First-principles data

We ran r²SCAN-D4/SMD//B3LYP-D4 with 12 explicit outer waters on the aqueous equilibrium [Ni(CH2N5)2(H2O)4] ⇌ [Ni(CH2N5)2(OH)(H2O)3]⁻ + H⁺ (ligand, in any protonation state: 5-aminotetrazolate) (remark: the same calculation in ωB97M-V/SMD missed its lab check; the method's mean absolute error on like measurements is 2.6 log units; a species may have a lower form) and found that its acid ionization constant (pK_a) at 25 °C is 8.5.
We ran r²SCAN-D4/SMD//B3LYP-D4 on the aqueous oxidation of the Ge-H bond of GeH2(GeH3)-H (a cluster model of germanium) by H2SO5 (3 further explicit waters, etchant at 1 mol/L, its parts already together, one-step oxidation) (remark: this method missed its lab check; the change with temperature is unreliable; B3LYP-D4 and ωB97M-V disagree, so the saddle may be misplaced; ωB97M-V's barriers for Ge and SiGe are far above those from measured etch rates) and found that its base-10 logarithm of the per-bond Eyring rate in s⁻¹ at 80 °C and a pre-associated etchant concentration of 1 mol L⁻¹ is 2.5 and its base-10 logarithm of the per-bond Eyring rate in s⁻¹ at 130 °C and a pre-associated etchant concentration of 1 mol L⁻¹ is 2.8.
When Sn on Ga's site near the interface of amorphous Al2O3 on amorphous InGaZnO4 (2.5 Å into the amorphous InGaZnO4 from interface 2, at a site bonded to 4 O) is calculated with TASK (remark: one site in one model; shallow levels aren't counted), the Fermi-level-independent charge state in the band gap of amorphous InGaZnO₄ is 1 e.
We ran LAK with a full core hole on r²SCAN geometries on an O atom (neighbours Ga at 1.89 Å (which has 4 O), Ga at 1.93 Å (4 O), Ga at 2.07 Å (4 O); 3.15 Å from the defect) at an O vacancy (charge +2; the missing O was bonded to 2 Ga and 2 Zn; nearest metals Ga at 2.2 Å, Ga at 2.4 Å, Zn at 2.5 Å, Zn at 2.8 Å and Ga at 3.4 Å) in amorphous ternary oxide containing gallium and zinc in a mole ratio of 5 to 1 (smeared by 1 eV, energy axis anchored to the peak position measured for ZnO) (remark: not checked against measurements; a learned potential made the glass) and found that its O K-edge XANES peak height (absolute cross section, peak 1 of 3) is 0.97 Mb, its O K-edge absorption cross section at the 2nd of 3 peaks is 1.10 Mb and its O K-edge NEXAFS cross section at the 3rd of 3 maxima is 0.87 Mb.
When the ligand transfer F* + NbCl5 → Cl* + NbFCl4, which hands Cl to a top Zn atom (originally bonded to 5 F) on (110) surface of ZnF₂ (1.65 nm² slab cell) is calculated with transition-state theory on rev-vdW-DF2//r²SCAN+rVV10 (remark: r2SCAN+rVV10 missed its lab check on barriers; a higher saddle may lie on the way; a lower path may exist; the products lie above the transition state; the saddle may be that of another motion), the log10 of the rate constant (s⁻¹) from the adsorbed state at 150 °C is 6.0, the log10 of the rate constant (s⁻¹) from the adsorbed state at 250 °C is 7.3 and the log10 of the rate constant (s⁻¹) from the adsorbed state at 350 °C is 8.1.
When orthorhombic palladium monosilicide [#62] (MnP-type phase, lattice parameters b < a < c, shear deformation in the (101)[010] system with relaxation of the other stresses) is calculated with r2SCAN meta-GGA, the lowest zone-center optical phonon frequency at 14% shear strain (negative if imaginary) is 1.68 THz.
We ran PBEsol on HSE06 geometries on a nearest-neighbor C_O–Y_Zr pair in baddeleyite (zirconia) (charge 0, spin 1/2, on the O site with 3 Zr at a mean 2.09 Å, about C1 symmetry, nucleus: O with 1 C at 1.44 Å and 3 Zr at 2.24 to 2.26 Å, 1.44 Å from the atom with the most spin) and found that its Fermi contact hyperfine coupling a_iso of ¹⁷O is -4.09 MHz, its uniaxial hyperfine constant b of the oxygen-17 nucleus (A∥ = a + 2b) is -12.4 MHz, its ¹⁷O CQ is -6.70 MHz and its Voronoi spin population of the atom is 0.079 electrons.
When the formation of MoH₂I₄ from MoI₄ and H₂ by gas-phase oxidative addition is calculated with transition-state theory with Eckart tunneling on CCSD(T)//ωB97X-D3(BJ) (remark: the same calculation in ωB97M-V missed its lab check on rates; in ωB97M-V at 300 °C it's limited by the product's own Gibbs energy, so only an upper bound; needs a change of spin, so may be far slower; may be far slower at low pressure; a path in another spin may be far faster; the path was sought to a higher form of the product, so it may be slower; its basis overbinds saddles with such heavy atoms, so the barrier is probably too low), the log10(k∞/cm³ molecule⁻¹ s⁻¹) at 100 °C on the singlet surface is -25.0, the log10(k∞/cm³ molecule⁻¹ s⁻¹) at 200 °C on the singlet surface is -22.2, the log10(k∞/cm³ molecule⁻¹ s⁻¹) at 300 °C on the singlet surface is -20.4 and the log10(k∞/cm³ molecule⁻¹ s⁻¹) at 400 °C on the singlet surface is -19.1.
When a 5-atom Ru cluster on Si(111), with one CH3 on each top Si atom is calculated with r²SCAN+rVV10 (remark: this method missed its lab check; reactions weren't searched for, so a lower one may exist), the ΔE (surface-bond-breaking vs lowest-energy intact configuration) is 0.10 eV.
When the etch step CH2F2(g) → CH2F (on 1 O and 1 Zn) + F (on 1 Zn), with the surface's Zn-O formed, and Zn-O parted (CH2F2 breaking its C-F bond) on adsorbate-free wurtzite-type ZnO(101̄0) (A_cell = 1.34 nm²) is calculated with HSE06-D3(BJ)//r²SCAN+rVV10 (remark: not checked against measurements), the reactant adsorption energy (negative if bound) is -0.56 eV and the ΔE_rxn from isolated reactants to product is -1.48 eV.
When low-density a-InGaZnO₄ (5.24 g/cm³) with interstitial O (at a site where it rests at charge 0 as a peroxide ion, with O bonded to Zn at 1.96 Å, Zn at 2.10 Å, In at 2.23 Å, and O bonded to Zn at 2.01 Å, In at 2.32 Å) is calculated with HSE06 hybrid DFT (remark: a learned potential made the glass; not checked against measurements, and a related check on crystals missed; a single hole may be bound too weakly; one site in one model; a lower form exists), the Ec − ε(−/2−) is 1.49 eV and the ε(−/2−) − Ev is 1.17 eV.
We ran r²SCAN+rVV10 on the band of the C-H stretch of CH3 bonded to C (the higher in wavenumber of 2 such; one mode per cell) at the reacting site after the step Pt(MeCp)Me3 → Pt(MeCp)Me2* + Me* on uncovered (111) face of iridium (1.0 nm² per periodic cell) (remark: not checked against measurements; other bonds also changed, which the equation doesn't show; the product may have lower forms) and found that its IIR per cell (E ⊥ surface) is 4.0 km/mol.